Formula & Symmetry & System & Method & Result \\
\hline
InNbTeO$_5$(TeO$_3$) & Pca2$_1$ & 300 K & r²SCAN & cubic anharmonicity of the forces at classical thermal amplitudes as a percentage of the harmonic term 14; percentage contribution of four-phonon processes to the scattering of heat-carrying phonons 19; percentage contribution of tunneling to thermal conductivity 39 \\
BaAsS3 & P21/c & at 600 K & r2SCAN+rVV10 & phonon frequency below which 50% of the heat is carried for a grain size of 100 nm 29 cm⁻¹; phonon frequency below which 90% of the heat is carried for a grain size of 100 nm 69 cm⁻¹ \\